Calculated properties

Within BLYP, gadolinium lithium fluoride (I4₁/a) is found to have a C33 of 136 GPa, a C44 of 34.5 GPa and a C66 of 26.3 GPa.